DFT results

According to DFT-r2SCAN, N_O in a-InGaZnO<sub>4</sub> (site-averaged) (remark: a learned potential made the glass; not checked against measurements, and a related check on crystals missed; a single hole may be bound too weakly) has a donor ionization energy (0/1+) of 0.96 eV, a (1-/0) acceptor level below the conduction band of 0.51 eV, a (0/1+) donor level above the valence band of 0.41 eV and an acceptor ionization energy (1-/0) of 0.86 eV.